Calculated properties

According to r2SCAN+rVV10//rev-vdW-DF2, NH3* → NH2* + H* on Al/Ir-terminated IrAl(110) (remark: not checked against measurements) has a ΔE_r (each adsorbed species calculated separately) of -0.23 eV.
At the DFT (r2SCAN) level, Ge on Si's site next to Ge on Si's site in α-quartz SiO2 [P3221] (charge 0) shows a QTAIM charge of a single O atom 0.7 Å away from the defect centre of -1.27 e, a q_Bader(O) averaged over 2 atoms 2.3 Å from the defect center of -1.46 e, a QTAIM charge of a single O atom 2.7 Å away from the defect centre of -1.46 e, a QTAIM charge of a single O atom 2.8 Å away from the defect centre of -1.46 e, a q_Bader(O) averaged over 2 atoms 2.9 Å from the defect center of -1.46 e and a q_Bader(Si) averaged over 2 atoms 3.5 Å from the defect center of 3.25 e.
At the harmonic transition-state theory on r2SCAN+rVV10//rev-vdW-DF2 level, Al(C2H5)Cl2(a) → AlCl2(a) + C2H5(a), Al3Sc(111), Al/Sc termination (remark: the same calculation in rev-vdW-DF2 missed its lab check on barriers) shows a log10(k_f/s⁻¹) at 200 °C of 3.9, a log10(k_f/s⁻¹) at 300 °C of 5.3, a log10(k_f/s⁻¹) at 400 °C of 6.3, a log10 of the reverse rate constant in s⁻¹ at 300 °C, per site at unit coverages of 6.6 and a log10 of the reaction probability per incident gas molecule at 300 °C of 0.0.
At the PBEsol ΔSCF on r2SCAN+rVV10 geometries level, a C atom (bonded to 3 C and N) of intact adsorbed tBuNH2 on Si-terminated bare CoSi2(111) surface (outermost trilayer Si-Co-Si) (coverage 0.91 per nm²) (remark: its lab check passed, but had no case like this) shows a C 1s binding energy (referenced to the Fermi level, calibrated to one measured line) of 286.66 eV.
At the hybrid DFT (HSE06) level, interstitial H near the strained-Si0.5Ge0.5/Si(001) interface (pseudomorphic) (1.4 Å into the Si0.5Ge0.5 from interface 1, bonded to 1 Ge + 1 Si at charge +1, bonded to 1 Si at charge -1) (remark: one site in one model; this method missed its lab check) shows an isotropic 73Ge hyperfine splitting constant of the atom bearing the most spin density, in the 0 charge state of -36.6 MHz.
At the optB88-vdW//rev-vdW-DF2 level, the decomposition of surface-bound MoOI4 to surface-bound MoOI3 and iodine adatom on Mo(321) (remark: this method puts whole depositions too far uphill; a pose with a barely broken bond is lower) shows a ΔE_r (each adsorbed species calculated separately) of -1.53 eV.
According to CCSD(T) with measured sublimation enthalpies, the reaction Rh(cod)Cp(g) + 26 H2O(g) → Rh(s) + 13 CO2(g) + 69/2 H2(g) (cod: 1,5-cyclooctadiene) has an enthalpy of reaction at 298 K of 10.84 eV.
According to LAK on r2SCAN geometries, an O vacancy (charge +1; the missing O was bonded to 1 Ga and 2 Zn; nearest metals Ga at 1.9 Å, Zn at 2.3 Å, Zn at 2.3 Å, Zn at 3.1 Å and In at 3.7 Å) in a-InGaZnO4 (low density, 5.24 g/cc) (remark: not checked against measurements; a learned potential made the glass; this form is never the stable one in HSE06) has a square root of the second central moment of the full EPR spectrum due to In, Ga and H hyperfine interactions of 115.1 mT, an rms EPR linewidth ΔB_rms (whole pattern, In, Ga and H hyperfine structure, top-contributing nucleus left out) of 15.6 mT and a spin participation number divided by the number of atoms in the cell (N ≈ 170) of 0.029.
At the PBEsol + Boltzmann transport with a constant mean free path level, LaIr3 [R-3m, No. 166] (r2SCAN structure) (remark: the same calculation in r2SCAN missed its lab check) shows a normal Hall coefficient at 295 K (low field along a, negative for n-type conduction) of 1.42 ×10⁻¹⁰ m³/C, a weak-field ordinary Hall constant at 295 K for a c-axis field (positive if hole-like) of 1.89 ×10⁻¹⁰ m³/C and a direction-averaged ordinary low-field Hall coefficient R_H at 295 K (negative for electrons) of 1.58 ×10⁻¹⁰ m³/C.
At the collision theory for hard spheres 5 Å across level, vapor-phase SiF2 insertion into a bond of RhCl(PF3)2 producing Rh(SiClF2)(PF3)2 (remark: not checked against measurements; no saddle was found, and the real rate may be far lower; may be far slower at low pressure) shows a log10 of the upper-bound bimolecular rate constant in cm³/(molecule·s) at 100 °C (high-pressure limit) of -9.5, a log10 of the upper-bound bimolecular rate constant in cm³/(molecule·s) at 200 °C (high-pressure limit) of -9.5, a log10 of the upper-bound bimolecular rate constant in cm³/(molecule·s) at 300 °C (high-pressure limit) of -9.4 and a log10 of the upper-bound bimolecular rate constant in cm³/(molecule·s) at 400 °C (high-pressure limit) of -9.4.
According to harmonic transition-state theory on r2SCAN+rVV10//rev-vdW-DF2, Si* + MoCl5* → SiCl* + MoCl4* on Si-terminated Mo3Si(110) (remark: the same calculation in rev-vdW-DF2 missed its lab check on barriers; a lower path, on which other bonds change too, may exist) has a 200 °C forward rate constant per site at unit coverages, log10(k/s⁻¹) of 4.5, a 300 °C forward rate constant per site at unit coverages, log10(k/s⁻¹) of 6.0, a 400 °C forward rate constant per site at unit coverages, log10(k/s⁻¹) of 7.1 and a log10 of the reverse rate constant in s⁻¹ at 300 °C, per site at unit coverages of 4.5.
At the transition-state theory with Eckart tunneling on PBE0-D3(BJ)//ωB97X-D3(BJ) level, the vapor-phase ligand metathesis of Hf(CH3O)4 with Si2H6 giving HfH(CH3O)3 and CH3OSiH2SiH3 (remark: not checked against measurements) shows a log10 rate constant (cm3 molecule-1 s-1, 100 °C, high-P limit) of -20.1, a log10 rate constant (cm3 molecule-1 s-1, 200 °C, high-P limit) of -18.0, a log10 rate constant (cm3 molecule-1 s-1, 300 °C, high-P limit) of -17.1 and a log10 rate constant (cm3 molecule-1 s-1, 400 °C, high-P limit) of -16.5.
At the r2SCAN+rVV10//rev-vdW-DF2 level, dissociation of adsorbed CO into C and O adatoms on the Si-terminated Mo5Si3(110) surface (remark: not checked against measurements) shows a ΔE_r (each adsorbed species calculated separately) of -0.29 eV.
According to DFT-PBEsol, the band of the Si-H stretch of SiH bonded to three Si (2 modes per cell) at the reacting site after the step Cl* + H* → HCl(g) (with one atom from each of two neighbouring top atoms that aren't dimerised (SiH-Cl and SiH-H); each site atom also has an outer H) on otherwise H-covered Si(001)-2×1 (2.4 nm² cell) (remark: the product may have lower forms) has a mean harmonic wavenumber weighted by IR intensity of 2096 cm^-1.
According to RPBE on r2SCAN geometries, palladium on a ruthenium site at a coherent twin boundary (CTB) on (10-11) in Ru [P63/mmc, No. 194] (remark: not checked against measurements) has a segregation energy E_seg at the fault-plane site with the smaller atomic volume, negative if segregation is favourable of -0.037 eV and a minimum segregation energy among sites near the fault, negative if attractive of -0.100 eV.
At the harmonic transition-state theory on rev-vdW-DF2 level, the reaction C6H6* → cyclo[CCHCHCHCHCH]* + H* on Si-terminated C49-TiSi2(021) (axes a < c < b) (remark: this method missed its lab check on barriers) shows a log10(k_f/s⁻¹) at 200 °C of 1.9, a log10(k_f/s⁻¹) at 300 °C of 3.7, a log10(k_f/s⁻¹) at 400 °C of 5.0, a log10 of the reverse rate constant in s⁻¹ at 300 °C, per site at unit coverages of 0.4 and a log10 of the reaction probability per incident gas molecule at 300 °C of -7.6.
According to r2SCAN-D4/SMD//B3LYP-D4 with no outer waters, the reaction [WO2(C2H4NO2)(OH)(H2O)] + C2H5NO2 ⇌ [WO2(C2H4NO2)(C2H5NO2)(OH)] + H2O in aqueous solution (ligand, in any protonation state: glycinate) (remark: not checked against measurements, and ωB97M-V/SMD's mean absolute error on binding constants is 8.1 log units) has a log10 equilibrium constant (25 °C) of 2.7.
According to r2SCAN+rVV10, o-HfO2 (Pca2₁, polar) ((001) film at +1% biaxial strain) has an average Born effective charge of Hf of 5.20 e and an average Born effective charge of O of -2.60 e.
At the r2SCAN+rVV10 level, a shorted capacitor of tetragonal (P4mm) BaTiO3 (001) between Pt(001) electrodes (17 cation planes thick, ending in TiO2, at -3% biaxial strain, fcc Pt strained to fit the film, abrupt single-domain model, at the interface that the polarization points toward) (remark: not checked against measurements) shows an interface distance d from the film's terminal cations to the electrode's first atomic layer of 2.01 Å, a buckling of the first electrode layer of 0.00 Å, a total Bader charge in the interface-side half of the electrode slab of -1.09 e/nm², an average Bader charge per O atom in the film's outermost O layer of -1.16 e and a signed distance from the film's outermost cation plane to its outermost oxygen atom (outward positive) of -0.27 Å.
At the r2SCAN+SOC + Boltzmann transport with a constant relaxation time level, LuRu3B2 [P6/mmm, No. 191] (r2SCAN structure) (remark: the same calculation in r2SCAN missed its lab check on Hall coefficients for a constant mean free path) shows a normal Hall coefficient at 295 K (low field along a, negative for n-type conduction) of 1.77 ×10⁻¹⁰ m³/C, a weak-field ordinary Hall constant at 295 K for a c-axis field (positive if hole-like) of 2.44 ×10⁻¹⁰ m³/C and a direction-averaged ordinary low-field Hall coefficient R_H at 295 K (negative for electrons) of 1.99 ×10⁻¹⁰ m³/C.
According to transition-state theory on rev-vdW-DF2//r2SCAN+rVV10, the reaction In(CH3)3(g) + NH2* → NH(In(CH3)2)* + CH4(g) (exchange with a surface group; the two bonds swap partners) at a surface In atom on H-passivated InN(0001), except at the reaction site (H on three top atoms in four, a neighbouring In bears H, 1.30 nm² cell) (remark: not checked against measurements; a lower path may exist; the surface rearranged as it relaxed) has a base-10 logarithm of the per-site rate (s⁻¹, per free site) of barrier crossing from the gas at 1 Torr and 400 °C of -4.6, a base-10 logarithm of the per-site rate (s⁻¹, per free site) of barrier crossing from the gas at 1 Torr and 550 °C of -3.8, a base-10 logarithm of the per-site rate (s⁻¹, per free site) of barrier crossing from the gas at 1 Torr and 700 °C of -3.2, a log10 k (s⁻¹) for barrier crossing from the adsorbed state, 400 °C of 5.0, a log10 k (s⁻¹) for barrier crossing from the adsorbed state, 550 °C of 6.3 and a log10 k (s⁻¹) for barrier crossing from the adsorbed state, 700 °C of 7.3.
At the r2SCAN+rVV10 level, Zn(Mo) in 2H-MoS2 shows a Q_Bader(Zn), q = 0 of 0.96 e, a Q_Bader(Zn), q = -1 of 0.97 e and a Q_Bader(Zn), q = -2 of 0.97 e.
At the r2SCAN+rVV10 level, layered hexagonal (held flat) Al0.67Sc0.33N with La on 16.7% of the cation sites (clamped to the wurtzite phase's (0001) plane at +2% biaxial strain, one quasi-random Al24Sc16La8N48 cell) shows an average AIM (Bader) charge of Al of 2.48 e, an average AIM (Bader) charge of Sc of 1.87 e, an average AIM (Bader) charge of La of 1.78 e and an average AIM (Bader) charge of N of -2.16 e.
According to r2SCAN+rVV10, polar orthorhombic (Pca21) ZrO2 with La on 12.5% of the cation sites and compensating vacancies on 3.12% of the O sites (stress-free, one quasi-random Zr28La4O62 cell, single domain, axis 1 the long one and 3 along the polarization as counted from fluorite) (remark: not checked against measurements; the polar phase is strongly distorted; functionals disagree widely) has a piezoelectric coefficient d33 of -0.8 pm/V and an effective thin-film piezoelectric constant d33,f, clamped in plane, along c of -1.38 pm/V.